| Compound | Space group | System | Functional | Remark | Result |
|---|---|---|---|---|---|
| an extra Rh atom in amorphous HfO2 | - | charge +1, Fermi level at mid-gap, mean over cells' lowest sites | PBEsol on r²SCAN geometries | not checked against measurements; a learned potential made the glass; the glass settled further in some cells | E_sol vs. bulk Rh 1.73 eV; solution energy referenced to the isolated Rh atom -4.95 eV |
| AlN in non-crystalline form | - | reaction Al-N + HF → Al-F + H-N of one molecule with one Al-N bond, at one representative 1.9 Å Al–N bond, attacked Al coordinated by 4 N, leaving N by 4 Al at 112°, 116° and 121° to that bond | PBE0-D3(BJ) on r²SCAN+rVV10 geometries | the same calculation in r2SCAN+rVV10 missed its lab check on reaction energies; a learned potential made the glass; other bonds change too; the search is unsure in glasses with a metal; the molecule falls apart with no barrier; the attacked bond doesn't fully break | ΔE_rxn (vs. free molecule + empty glass, negative = favourable) 0.31 eV |
| O vacancy with added 2 H near the interface of orthorhombic Hf0.5Zr0.5O2(100) on amorphous SiO2 | - | 0.3 Å from interface 1, on the orthorhombic Hf0.5Zr0.5O2 side | HISS | one site in one model; shallow levels aren't counted; the passivant doesn't stay bonded at the defect | q_stable at EF = E_VBM of orthorhombic Hf0.5Zr0.5O2 4 e; stable charge state with the Fermi level at the CBM of orthorhombic Hf0.5Zr0.5O2 -2 e |
| gaseous MoH(CO)3 | - | name: tricarbonylhydridomolybdenum | ωB97M-V//ωB97X-D3(BJ) | not checked against measurements | ionization energy without geometry relaxation 8.07 eV; IP_ad 7.09 eV; vertical electron affinity 2.13 eV; VDE (anion) 3.29 eV |
| gas-phase reaction SiPh(OMe)3 → Si(OMe)3 + Ph | - | - | r²SCAN-D4//PBE0-D3(BJ) | not checked against measurements | BDE at 298 K 411.2 kJ/mol |
| H-terminated Si(110) except at the reaction site | - | reaction Ge2H6(g) → GeH3* + GeH3* (dissociative adsorption; GeH3 goes to the Si atom and GeH3 to the Ge atom) at two bonded surface atoms (bare Si and bare Ge), surface cell area 1.25 nm² | HSE06-D3(BJ)//r²SCAN+rVV10 | not checked against measurements | adsorption energy prior to reaction, negative for binding -0.67 eV; energy change from the separated reactants to the product, at the best site located -2.50 eV |
| reaction CuCl* + Al* → AlCl* + Cu* on Cu(111) | - | - | harmonic transition-state theory on rev-vdW-DF2 | this method missed its lab check on barriers; the saddle is only one stage's, and another may be higher; DFT didn't follow the whole path | common logarithm of the rate constant of the back reaction in s⁻¹ per site, at 300 °C and unit coverages 5.8 |
| Al2Au3Sr | No. 62 | crystal structure from r²SCAN, cell edges b, c, a in order of increasing length | PBEsol + Boltzmann transport with a constant mean free path | the same calculation in r2SCAN missed its lab check; a component's sign depends on the scattering that is assumed | ordinary RH (B ∥ a, B → 0, 295 K) -1.47 ×10⁻¹⁰ m³/C; normal Hall coefficient at 295 K (low field along b, negative for n-type conduction) -6.05 ×10⁻¹⁰ m³/C; low-field ordinary Hall coefficient RH at 295 K for B ∥ c -4.60 ×10⁻¹⁰ m³/C; 295 K ordinary Hall coeff. (low field, avg. over directions, − for electrons, + for holes) -4.04 ×10⁻¹⁰ m³/C |
| Ti-doped monoclinic ZrO2 (P21/c) with 6.25% of cation sites substituted | - | fully relaxed, single Zr30Ti2O64 SQS | HSE06 | not checked against measurements | short lattice constant of the pseudocubic cell 5.131 angstrom; intermediate pseudo-cubic cell parameter 5.174 angstrom; largest of the three pseudocubic cell lengths 5.317 angstrom |
| the gas-phase dissociative electron attachment e⁻ + IrOBr2 → IrBr2 + O⁻ | - | - | B2GP-PLYP-D3(BJ)//ωB97X-D3(BJ) | not checked against measurements | thermochemical threshold at 0 K 3.30 eV |
| amorphous InGaZnO4 | - | O atom (bonded to 2 In and 2 Ga; 2.48 Å from the defect) at an O vacancy holding one H (charge -1; as H on metal; the missing O was bonded to 1 In, 1 Ga and 1 Zn; nearest metals In at 1.8 Å, Zn at 1.9 Å, Ga at 2.1 Å, In at 2.7 Å and In at 3.5 Å) | r2SCAN | such values missed their lab check; a learned potential made the glass; it may ionize in a larger cell; metals trap two of the electrons, and in HSE06 such forms are almost never as stable as charge +1; the sign means little, as η is near 1 | C_Q (e²qQ/h) of ¹⁷O 3.25 MHz; EFG asymmetry parameter η 0.91 |
| monoclinic HfO2 | P21/c | interstitial Ni, charge +3, spin 1/2, about C1 symmetry, nucleus: Hf with 7 O at 2.02 to 2.23 Å and 1 Ni at 2.56 Å, 2.56 Å from the atom with the most spin | HSE06 | hardly checked against measurements for such a metal; the isotropic part lacks core polarization | isotropic hyperfine coupling constant of ¹⁷⁷Hf -2.88 MHz; axial hyperfine constant b of hafnium-177 with A∥ = a + 2b -0.38 MHz |
| the reaction SiCl2I* → SiCl2* + I* on Mo/Si-terminated tetragonal MoSi2(110) | - | - | optB88-vdW//rev-vdW-DF2 | the same calculation in rev-vdW-DF2 missed its lab check; the top lies below the separated reactants or products | activation energy from the adsorbed reactant 0.02 eV |
| (CH3)2NNH2* → N(CH3)2* + NH2* on Rh(111) precovered with 6.0 N atoms/nm² | - | 1.01 nm² surface supercell | optB88-vdW//rev-vdW-DF2 | the same calculation in rev-vdW-DF2 missed its lab check on clean surfaces' barriers; the layer has a lower arrangement that the search missed; the layer rearranges into a higher form than its reference, and a lower one may exist; any barrier to entering the layer is left out | Ea,app (from the gas-phase reactant) -1.10 eV |
| Sc-doped tetragonal (P42/nmc) ZrO2 with Sc on 18.8% of cation sites and compensating vacancies on 4.69% of O sites | - | fully relaxed, single Zr26Sc6O61 SQS | HSE06 | not checked against measurements | short lattice constant of the pseudocubic cell 5.071 angstrom; intermediate pseudo-cubic cell parameter 5.074 angstrom; largest of the three pseudocubic cell lengths 5.099 angstrom |
| gas-phase VCl homolysis to V and Cl | - | - | r²SCAN-D4//ωB97X-D3(BJ) | not checked against measurements; a ground state's spin is unsure | BDE at 0 K 4.94 eV |